According to ωB97M-V/C-PCM//B3LYP-D4 with no outer waters and a literature proton hydration energy, the aqueous half-reaction [Co(NH3)(H2O)5]³⁺ + e⁻ ⇌ [Co(NH3)(H2O)5]²⁺ (remark: the same calculation in ωB97M-V/SMD missed its lab check) has a standard half-cell reduction potential versus SHE of 3.12 V.

At the LC-ωPBE-D3(BJ)/SMD//B3LYP-D4 with no outer waters and a literature proton hydration energy level, the aqueous half-reaction [Fe(C2H9N2)(OH)(H2O)4]³⁺ + e⁻ ⇌ [Fe(C2H8N2)(H2O)4]²⁺ + H2O (ligand, in any protonation state: ethylenediamine) (remark: the same calculation in ωB97M-V/SMD missed its lab check; the method's mean absolute error on like measurements is 0.44 V) shows a standard half-cell reduction potential versus SHE of 1.43 V.

At the PBE0-D3(BJ)/SMD//B3LYP-D4 with 12 explicit outer waters level, the aqueous half-reaction [Cu(NH3)3(H2O)2]²⁺ + e⁻ ⇌ [Cu(NH3)3(H2O)]⁺ + H2O (remark: the method's mean absolute error on like measurements is 0.19 V) shows a standard half-cell reduction potential versus SHE of -0.05 V.

At the ωB97M-V/SMD//B3LYP-D4 with 12 explicit outer waters level, the aqueous half-reaction [VO2Cl(OH)]⁻ + H2O + H⁺ + e⁻ ⇌ [VOCl(OH)2(H2O)]⁻ (remark: the method's mean absolute error on like measurements is 0.19 V) shows a standard half-cell reduction potential versus SHE of 0.89 V.